First-principles data

BaNi₃Sr (P3m1, trigonal) | r2SCAN+rVV10 | permittivity at 633 nm (ε1) -2.2 | permittivity at 633 nm (ε2) 10